1. Mo6GaAl (space group Pm-3): PET-OMat-S (machine-learned potential) lowest ω_opt(Γ) (< 0 if imaginary) 135.4 cm-1